Q: What does rev-vdW-DF2 give for the band of the bend of OH bonded to Hf and Zr (the highest in wavenumber of 3 such; one mode per cell) at the reacting site after the step Zr-O-H* + HfCl4 → Zr-O-HfCl3* + HCl (earlier: ZrCl4 binds at O-H and loses Cl as HCl, then H2O replaces the grafted group's Cl with OH, releasing HCl (three times)) on (101) surface of α-cristobalite SiO2 with 4.9 Q³ silanols/nm² (1.6 nm² cell) (remark: such values missed their lab check in r2SCAN+rVV10; the product may have lower forms)?
A: The harmonic frequency is 765 cm⁻¹.

Q: What does PBEsol ΔSCF on r2SCAN+rVV10 geometries give for a Hf atom (in C8H18HfO2; bonded to 2 O, and to 3 O of the surface) of the adsorbed product of the step O-H* + O-Hf(OtBu)3* → (O)2Hf(OtBu)2* + tBuOH (earlier: Hf(OtBu)4 binds at O-H and loses OtBu as tBuOH) on hydroxylated monoclinic HfO2 (-111) facet with 2.3 terminal OH and 2.3 μ-OH groups per nm² (coverage 0.76 per nm²) (remark: its lab check passed, but had no case like this; its calibration, in a metal, may not carry over; the product may have lower forms; less sure for a transition metal in a compound)?
A: The binding energy Eb of the hafnium 4f7/2 level with respect to the vacuum level of the surface without adsorbates (calibrated to one measured line) is 20.66 eV.

Task: estimate the HSE06 on r2SCAN+rVV10 geometries result for a substrate-free ZrO2 film with a thickness of 6 cation layers, cut parallel to the (101) plane of the polar Pca21 crystal (polar axis c, with 3 H2O taken up on each face and 1 × (H⁺ taken off on the positive face and H⁺ added on the negative face) per 37 Å² cell) (remark: not checked against measurements; sensitive to the arrangement of H).
Answer: E_vac at the face with positive polarisation charge referenced to E_vac at the face with negative polarisation charge -0.27 eV

Task: estimate the LC-ωPBE-D3(BJ)/SMD//B3LYP-D4 result for HF-mediated Ge–Si bond scission in the SiGe model cluster Ge(SiH3)(OH)2-SiH3 in water (2 further explicit waters, etchant at 1 mol/L, direct path with no adduct) (remark: this method missed its lab check; ωB97M-V's barriers for Ge and SiGe are far above those from measured etch rates).
Answer: maximum Gibbs energy rise from the reactants or any minimum to a later transition state at 25 °C 174.0 kJ/mol and log10(k_Eyring/s⁻¹) per bond at 25 °C with 1 mol/L etchant -17.7

Q: What does LDA on r2SCAN+rVV10 geometries give for a free-standing (100) film of 6 cation layers cut from rutile (P42/mnm) GeO2 (2×2 cell, with 3 H2O taken up on each face per 51 Å² cell) (remark: not checked against measurements; sensitive to the arrangement of H)?
A: The vacuum-level difference ΔE_vac between the two sides (absolute value) is 0.00 eV.

Q: What does r2SCAN+rVV10 give for manganese cluster (n = 4) on a bare TiC(100) substrate (lowest heaped or upright form)?
A: The shortest intracluster Mn–Mn distance is 2.50 angstrom, the nearest-neighbor distance to a surface C atom is 1.93 angstrom, the net atomic charge summed over the cluster, Bader method is 1.07 e, the ms of the cluster (Hirshfeld, net) is 1.0 Bohr magnetons and the metal–support adhesion energy of the whole cluster, with the free cluster held in its adsorbed shape (positive if bound) is 6.40 eV.

Task: estimate the DD-PBE0 on HSE06 geometries result for the Te_Si–Te_Si center in diamond cubic Si in Fd-3m (charge +1, spin 1/2, about C3v symmetry, nucleus: Si with 3 Si at 2.33 to 2.34 Å and 1 Te at 2.57 Å, with the most spin, mean of 3 alike) (remark: probably depends on the cell's size).
Answer: atomic spin population (Voronoi partitioning) 0.079 electrons

Q: What does HSE give for Fe on Hf's site in HfSiO4 in I41/amd (in its lowest form at each charge) (remark: not checked against measurements)?
A: The relaxation volume of the defect with charge -1, electron chemical potential at the VBM is -2.6 Å^3 and the relaxation volume ΔV_rel of the -1 charge state, Fermi energy at the conduction band edge is -6.6 Å^3.

Q: What does r2SCAN ΔSCF on HSE06 geometries give for a Si atom (bonded to 2 Si at 2.36 to 2.48 Å and 1 Ge at 2.39 Å; 2.1 Å from the defect's centre; 6.3 Å into the Si0.5Ge0.5 from the interface) at a Si vacancy (charge 0; 7.7 Å into the Si0.5Ge0.5 from the interface) in a stack of coherently strained Si0.5Ge0.5 on (001) silicon (remark: atoms' shifts narrowly missed their lab check; one small model of the interface; the frozen core made Si's shifts 12% too large in test molecules)?
A: The Si 2p core-level shift (CLS) from the mean binding energy inside the Si0.5Ge0.5 in the absence of the defect is -0.01 eV.

Task: estimate the r2SCAN + T-matrix and Boltzmann transport result for Gd on C's site in 4H-SiC in P63mc (4H polytype, quasi-cubic (k) C site, charge +2, 1 unpaired electron, Gd relaxed off the site, no free-carrier scattering, 1e20 defects/cm³, averaged over directions) (remark: this method missed its lab check on dopants that give free carriers; the defect's scattering is probably a little low; leaves out scattering by the defect's spin or reorientation; may not be converged in the phonon mesh).
Answer: phonon thermal conductivity at room temperature with mean free paths limited to 20 nm by boundary scattering 19.6 W/mK, phonon thermal conductivity at room temperature with mean free paths limited to 100 nm by boundary scattering 34.0 W/mK and phonon thermal conductivity at room temperature with mean free paths limited to 1000 nm by boundary scattering 47.9 W/mK

Task: estimate the ωB97M-V/C-PCM//B3LYP-D4 result for the Si–Si cleavage step in silicon wet etching by aqueous OH⁻ with N(CH3)4⁺ (cluster model Si(SiH3)F2-SiH3) (3 further explicit waters, etchant at 1 mol/L, its parts already together, associative path) (remark: this method missed its lab check; the change with temperature is unreliable).
Answer: log10 of the per-bond transition state theory rate in s⁻¹ at 80 °C with 1 M preformed etchant complex 7.6

Q: What does G0W0@ωB97X-D3(BJ)//ωB97X-D3(BJ) give for gaseous VBr2 (name: vanadium dibromide) (remark: not checked against measurements)?
A: The EB of occupied level 7 (numbered from the HOMO, degenerate levels grouped) is 12.6 eV, the EB of occupied level 8 (numbered from the HOMO, degenerate levels grouped) is 13.1 eV and the EB of occupied level 9 (numbered from the HOMO, degenerate levels grouped) is 23.6 eV.